| crystal | space group | system | theory | remark | result |
|---|---|---|---|---|---|
| monoclinic PbTiAlSnO6 | Pm, #6 | - | PBEsol | - | mean atomic volume 12.2 Å³ per atom |
| rhombohedral ordered Sn0.25Ge0.75 | R-3, #148 | (11-20)-oriented surface, 10.3 Å thick film | MS-B86bl | - | near-Fermi-level density of states (DOS, window half-width ≈ 0.2 eV) 0.340 states/eV per atom |
| Cu2As2ClF9 | P1 | far pair | LDA | not the ground state | net magnetic moment of the simulation cell (spin only) 0.000 Bohr magnetons; largest local magnetic moment (spin contribution) 0.000 Bohr magnetons |
| tetragonal YPd9In2 | P4/mmm, #123 | N_{i}^{0}, 24-atom supercell, referenced to the pure elements | PBEsol | - | E_f 1.04 eV |
| TlCuF3 | I4/mcm | - | SevenNet-l3i5 (machine-learned potential) | - | min. optical phonon freq. at Γ (imag. as negative) 43.34 cm⁻¹ |
| cubic ZrAuCu4 | F-43m, #216 | Cu_{Au}^{0}, 24 atoms per supercell | r²SCAN | - | avg. 1NN radial relaxation around the defect (+ outward, − inward) -0.022 Å; largest host-atom relaxation distance 0.025 Å |
| rhombohedral K3TiCl6 | R-3, #148 | - | PBEsol | - | mean atomic volume 28.7 Å³ per atom |
| orthorhombic LaAuGaAl2 | Imm2, #44 | (100)-oriented surface, 4.3 Å thick film | PBEsol | - | E_vac − EF 4.16 eV |
| rhombohedral RuCo6 | R-3, #148 | (10-11)-oriented surface, 8.3 Å thick film | r²SCAN+rVV10 | - | near-Fermi-level density of states (DOS, window half-width ≈ 0.2 eV) 0.819 states/eV per atom; spin polarization near the Fermi level -67.02 %; largest local magnetic moment (spin contribution) 2.191 Bohr magnetons |
| Zn2SnS4 | P-42m | - | PBEsol | - | onset of the high-absorption region (α ≥ 10/μm) 2.493 eV; reflectance (589 nm) 25.17 %; n at 589 nm 2.992; k (589 nm) 0.241; n at 193 nm 2.264; k (193 nm) 1.983 |
| orthorhombic In2AlAs3 | C2221, #20 | Ge_{As} (next to 2 Al and 2 In), 1/12 substitution | PBEsol | doubtful: it relaxed to a cell whose proportions differ from the given one's by over 8% | substitutional energy 1.41 eV |
| cubic Sr3GeO5 | P-43m, #215 | V_{Ge}^{0}, 36 atoms per supercell | r²SCAN+D3(BJ)-ATM | - | net magnetic moment of the simulation cell (spin only) 4 Bohr magnetons; largest local magnetic moment (spin contribution) 0.699 Bohr magnetons |
| trigonal Ni6AuAg3InSn | P3m1, #156 | - | PBEsol | - | elastic tensor component C33 223.9 GPa; elastic tensor component C44 37.03 GPa; ω_max(Γ) of the simulation cell 302.0 cm⁻¹; ΔE_mix vs. P3m1 Ni6AuAg3In2 and P3m1 Ni6AuAg3Sn2 -0.858 meV per atom; ν_VRH 0.347; longitudinal sound speed in the polycrystalline material 4.396 km/s |
| SiBiTe3 | - | V_{Te}^{0} in a sheet, 30 atoms per supercell | LDA | doubtful | CBM depth below vacuum 4.54 eV |
| Al5NP3As | Imm2 | - | PBEsol | - | bulk modulus K 95 GPa |
| VMo2C2 | R-3m | (11-20) surface, 8.9 Å film | PBEsol | - | E_vac − EF 4.18 eV |
| orthorhombic Hf5CdSi4 | Imma, #74 | distant dopant pair | PBEsol | - | near-Fermi-level density of states (DOS, window half-width ≈ 0.4 eV) 0.532 states/eV per atom; energy change ΔE on forming the pair from isolated defects 0.409 eV |
| rhombohedral LiBa5Nb4O15 | R-3m, #166 | V_{O}^{0} (site 2 of 3), 25-atom supercell, referenced to the pure elements | PBEsol | - | E_f 5.48 eV |
| tetragonal PdTl2Br4Cl2 | I4/mmm, #139 | - | HSE12 | - | theoretical VBM–CBM gap 1.80 eV |
| tetragonal CaMg2Cu4 | I4/mmm, #139 | (100)-oriented surface, 16.4 Å thick film | HSE06 | - | E_vac − EF 3.95 eV |
| Ba2VPO7 | Cm | neutral Ba interstitial, 33-atom cell | r²SCAN+D3(BJ)-ATM | - | net magnetic moment of the simulation cell (spin only) 2 Bohr magnetons; largest local magnetic moment (spin contribution) 0.726 Bohr magnetons |
| monoclinic FeNb2O6 | C2/m, #12 | (010)-oriented surface, 5.6 Å thick film | r²SCAN | - | total magnetic moment per atom 0.44 Bohr magnetons per atom |
| monoclinic Mg2Au4Sn | C2/m, #12 | Ga_{Au} (next to 8 Au and 6 Mg), 1/24 substitution | r²SCAN | - | near-Fermi-level density of states (DOS, window half-width ≈ 0.4 eV) 0.259 states/eV per atom |
| monoclinic Mg2CuInSe4 | Cm, #8 | - | LDA | - | theoretical occupied-unoccupied gap 0.000 eV |